{"compound": "diffusion of Cd along the fcc Cu Σ5 (210)[001] symmetric tilt GB", "method": "RPBE", "remark": "the same calculation in r2SCAN missed its lab check; may depend on the cell's width", "Cd interstitial(cy) energy relative to the Cd ground-state configuration there [eV]": 0.31}